Calculated properties

Task: estimate the HSE06 result for H_i in the interfacial region of SiO2 on Si(111) (0.1 Å deep in the amorphous SiO2 measured from interface #1, number of Si bonds 2 for charge +1 e and 1 for charge -1 e) (remark: one site in one model; a metastable level; this method missed its lab check).
Answer: ε(+1/0) − E_VBM, Si 0.71 eV, (+1/0) charge transition level below the CBM of Si 0.42 eV, defect level (+1/0) above E_V of a-SiO2 4.21 eV and (+1/0) charge transition level below the CBM of amorphous SiO2 3.26 eV

Task: estimate the TASK result for an N vacancy near the interface of Si3N4 on Si(001) (2.1 Å into the amorphous Si3N4 from interface 1) (remark: one site in one model; one charge is only metastable; the same calculation in HSE06 missed its lab check).
Answer: ε(0/-1) − E_VBM, Si 1.18 eV